DFT-PBE gives MgSe in P63mc a lowest optical phonon frequency at Γ (imaginary shown as negative) of 19.68 1/cm, an average ε_∞ of 4.673, an orientationally averaged refractive index in the long-wavelength limit of 2.162 and a birefringence n_∥ − n_⊥ relative to the optic axis of 0.005. Experiment gives MgSe (phase not stated) a refractive index of 2.42 (at 589 nm). Experiment gives MgSe (rock-salt, Fm-3m) an electronic permittivity of 5.95.

MACE-MPA-0+D3(BJ) (machine-learned potential) predicts that Lu2GaInO6 in #187 has a lowest optical phonon frequency at Γ (imaginary shown as negative) of -54.10 1/cm.

PBE+D3(BJ) predicts that Al2NP in #160 (ε_biax = -2% in the (0001) plane) has a lowest optical phonon frequency at Γ (imaginary shown as negative) of 147.8 1/cm.

SevenNet-l3i5 (machine-learned potential) gives Bi2NiAlO6 in #123 a lowest optical phonon frequency at Γ (imaginary shown as negative) of -192.8 1/cm.

DFT-PBEsol predicts that SrZnNF in #129 has a lowest optical phonon frequency at Γ (imaginary shown as negative) of 45.98 1/cm, an average ε_∞ of 5.542 and an orientationally averaged refractive index in the long-wavelength limit of 2.354.

GFN1-xTB (tight binding) gives 3R-molybdenum disulfide (ε_biax = +0.75% in the (0001) plane) (remark: doubtful: it relaxed to a cell whose proportions differ from the given one's by over 8%) a lowest optical phonon frequency at Γ (imaginary shown as negative) of 236.4 1/cm.

PET-OMat-S (machine-learned potential) predicts that Cr2SbBi in P-6m2 has a lowest optical phonon frequency at Γ (imaginary shown as negative) of 104.2 1/cm.

MACE-MPA-0 (machine-learned potential) predicts that Ge3N2O3 in #36 has a lowest optical phonon frequency at Γ (imaginary shown as negative) of 74.11 1/cm.

PBE+D3(BJ) gives BaB6 (barium hexaboride) in #221 (ε_biax = -2.4% in the (110) plane) a lowest optical phonon frequency at Γ (imaginary shown as negative) of 190.6 1/cm.

CHGNet 0.3.0 (machine-learned potential) predicts that BiRuO3 in #161 (remark: doubtful: it relaxed to a cell whose proportions differ from the given one's by over 8%) has a lowest optical phonon frequency at Γ (imaginary shown as negative) of 66.11 1/cm.

SevenNet-l3i5 (machine-learned potential) predicts that ScSiGeNbO8 in #119 has a lowest optical phonon frequency at Γ (imaginary shown as negative) of 118.3 1/cm.

DFT-PBE gives a free-standing 2D crystal of ordered Sn0.5Ge0.5Se (uniaxially strained in-plane by +3.2%, normal to a shortest lattice vector) a lowest optical phonon frequency at Γ (imaginary shown as negative) of 55.60 1/cm.

DFT (LDA) gives NaTl-type LiIn a lowest optical phonon frequency at Γ (imaginary shown as negative) of 140.4 1/cm.

MACE-MPA-0 (machine-learned potential) predicts that tetragonal cesium superoxide has a lowest optical phonon frequency at Γ (imaginary shown as negative) of 92.68 1/cm.

DFT-PBEsol gives Cs2FCl in R-3m (+2.4% biaxial strain in the (0001) plane) a lowest optical phonon frequency at Γ (imaginary shown as negative) of 45.62 1/cm.

MACE-MPA-0 (machine-learned potential) gives ZnMn5Ir2 in #38 a lowest optical phonon frequency at Γ (imaginary shown as negative) of 70.25 1/cm.